compound	symmetry	theory	heat of formation [eV per atom]
Cs4TeSeS4	Cm, no. 8	DFT-HSE06	-0.90